Crystal; Space group; System; Method; Result
CaNi4Si; Pmma, No. 51; ISPIN = 1; DFT (r2SCAN); formation energy from the elements -0.41 eV/atom
SrNbVO6; Pna2_1, No. 33; -; DFT (r2SCAN); "volumetric mass density 4.78 g/cm³; energy above the convex hull of competing phases 46 meV atom⁻¹; energy of cohesion 6.27 eV/atom"
Cs3LaBi2Se6; C2/m, No. 12; light: 520, lifetime: 1, gap: HSE06, bands: semilocal; AMSET (on r2SCAN's bands); "electron drift mobility in the PV cell 4.8 cm²/Vs; hole mobility (μh) of the cell's absorber 3.3 cm²/Vs"
(001)-oriented CsNdTe4 surface; P4/nbm, No. 125; -; r2SCAN+rVV10; surface energy per unit area 0.34 J m⁻²